First-principles data

Calculations on Ni2La2Te in No. 166 with DFT (r2SCAN) yield a resistivity at 300 K of a square wire 8 nm wide in r2SCAN of 104.8 μΩ cm.

With DFT (r2SCAN), we obtain for Rh4Li3As in No. 166 a resistivity at 300 K of a square wire 8 nm wide in r2SCAN of 23.4 μΩ cm.

Calculations on MoW2Ti2ScC6 in No. 160 with DFT (r2SCAN) yield a resistivity at 300 K of a square wire 8 nm wide in r2SCAN of 104.6 μΩ cm.

Calculations on Al4CuSc in No. 123 with DFT (r2SCAN) yield a resistivity at 300 K of a square wire 8 nm wide in r2SCAN of 22.7 μΩ cm.

With DFT (r2SCAN), we obtain for Zr2BeB3 in P6/mmm a resistivity at 300 K of a square wire 8 nm wide in r2SCAN of 24.9 μΩ cm.

Calculations on BeHf3B5 in No. 189 with DFT (r2SCAN) yield a resistivity at 300 K of a square wire 8 nm wide in r2SCAN of 23.1 μΩ cm.

With DFT (r2SCAN), we obtain for TiMg2N2 in No. 164 a resistivity at 300 K of a square wire 8 nm wide in r2SCAN of 22.6 μΩ cm.

With DFT (r2SCAN), we obtain for ZrPdPt2 in Cmcm a resistivity at 300 K of a square wire 8 nm wide in r2SCAN of 48.9 μΩ cm.